Simulation summary

According to r²SCAN+rVV10, t-ZrO₂ (space group P42/nmc) co-doped with 3.12% Al and 3.12% Sc on cation sites plus 1.56% compensating V_O per O site (no applied stress, one SQS realization with cell contents Zr₃₀AlScO₆₃) has an effective coordination number of Al of 4.0, a mean bond length of Al of 1.827 Å, an effective coordination number of Zr of 6.7, a mean bond length of Zr of 2.153 Å, an effective coordination number of Sc of 6.2 and a mean bond length of Sc of 2.143 Å.
At the r²SCAN+rVV10 level, non-polar orthorhombic (Pbcn) HfO2 with Al on 6.25% of the cation sites and compensating vacancies on 1.56% of the O sites (clamped to the polar phase's (111) plane at +1% biaxial strain, in its own lowest orientation, one quasi-random Hf30Al2O63 cell) shows an effective coordination number of Al of 5.4, a mean bond length of Al of 1.903 Å, an effective coordination number of Hf of 5.8, a mean bond length of Hf of 2.087 Å, an effective coordination number of O of 2.9 and a mean bond length of O of 2.073 Å.
At the r²SCAN+rVV10 level, antipolar o-ZrO₂ (Pbca) with 6.25% Al cation substitution compensated by 1.56% vacancies on the O sublattice (no applied stress, one SQS realization with cell contents Zr₃₀Al₂O₆₃) shows an effective coordination number of Al of 4.8, a mean bond length of Al of 1.906 Å, an effective coordination number of Zr of 6.7, a mean bond length of Zr of 2.143 Å, an effective coordination number of O of 3.3 and a mean bond length of O of 2.124 Å.
At the r²SCAN+rVV10 level, antipolar orthorhombic (Pbca) Hf0.5Zr0.5O2 with Al on 6.25% of the cation sites and compensating vacancies on 1.56% of the O sites (clamped to the polar phase's (001) plane at +2% biaxial strain, in its own lowest orientation, one quasi-random Hf15Zr15Al2O63 cell) shows an effective coordination number of Al of 4.8, a mean bond length of Al of 1.917 Å, an effective coordination number of Hf of 6.8, a mean bond length of Hf of 2.145 Å, an effective coordination number of Zr of 6.6 and a mean bond length of Zr of 2.153 Å.
At the r²SCAN+rVV10 level, t-ZrO₂ (space group P42/nmc) co-doped with 12.5% Al and 6.25% Ti on cation sites plus 3.12% compensating V_O per O site (no applied stress, one SQS realization with cell contents Zr₂₆Al₄Ti₂O₆₂) shows an effective coordination number of Al of 4.4, a mean bond length of Al of 1.823 Å, an effective coordination number of Zr of 6.4, a mean bond length of Zr of 2.137 Å, an effective coordination number of Ti of 4.6 and a mean bond length of Ti of 1.908 Å.
According to r²SCAN+rVV10, cubic zinc-blende AlN with 4.17% of the cations substituted by Gd (no applied stress, one SQS realization with cell contents Al₄₆Gd₂N₄₈) has an effective coordination number of Al of 4.0, a mean bond length of Al of 1.896 Å, an effective coordination number of Gd of 4.0, a mean bond length of Gd of 2.199 Å, an effective coordination number of N of 3.9 and a mean bond length of N of 1.899 Å.
According to r²SCAN+rVV10, polar orthorhombic ZrO₂ whose cation sites are 3.12% Al and 3.12% Y, with 1.56% of the O sites vacant to compensate (no applied stress, one SQS realization with cell contents Zr₃₀AlYO₆₃) has an effective coordination number of Al of 4.9, a mean bond length of Al of 1.881 Å, an effective coordination number of Zr of 6.6, a mean bond length of Zr of 2.140 Å, an effective coordination number of Y of 6.9 and a mean bond length of Y of 2.264 Å.
According to r²SCAN+rVV10, rock-salt AlN doped with 16.7 at.% Dy (cation basis) (no applied stress, one SQS realization with cell contents Al₄₀Dy₈N₄₈) has an effective coordination number of Al of 5.4, a mean bond length of Al of 2.046 Å, an effective coordination number of Dy of 5.8, a mean bond length of Dy of 2.273 Å, an effective coordination number of N of 5.3 and a mean bond length of N of 2.069 Å.
According to r²SCAN+rVV10, wurtzite AlN with Ga on 8.33% of the cation sites and La on 8.33% of the cation sites (stress-free, one quasi-random Al40Ga4La4N48 cell) has an effective coordination number of Al of 4.0, a mean bond length of Al of 1.903 Å, an effective coordination number of Ga of 4.0, a mean bond length of Ga of 1.967 Å, an effective coordination number of La of 4.0 and a mean bond length of La of 2.299 Å.
At the r²SCAN+rVV10 level, tetragonal (P42/nmc) ZrO2 with Al on 12.5% of the cation sites and compensating vacancies on 3.12% of the O sites, with the dopants filling adjacent cation planes in turn, normal to the polar phase's a axis (supercell of Zr₂₈Al₄O₆₂, σ_ij = 0 for all components) shows an effective coordination number of Al of 4.9, a mean bond length of Al of 1.887 Å, an effective coordination number of Zr of 6.3, a mean bond length of Zr of 2.134 Å, an effective coordination number of O of 3.1 and a mean bond length of O of 2.094 Å.
According to r²SCAN+rVV10, wurtzite AlN doped with 8.33% La on the cation sites ((0001) film, in-plane biaxial strain -1%, a single quasi-random Al₄₄La₄N₄₈ configuration) has an effective coordination number of Al of 4.0, a mean bond length of Al of 1.895 Å, an effective coordination number of La of 4.0, a mean bond length of La of 2.301 Å, an effective coordination number of N of 3.7 and a mean bond length of N of 1.899 Å.
At the r²SCAN+rVV10 level, wurtzite AlN doped with 8.33% In on the cation sites ((0001) film, in-plane biaxial strain -2%, a single quasi-random Al₄₄In₄N₄₈ configuration) shows an effective coordination number of Al of 4.0, a mean bond length of Al of 1.876 Å, an effective coordination number of In of 4.0, a mean bond length of In of 2.086 Å, an effective coordination number of N of 3.9 and a mean bond length of N of 1.884 Å.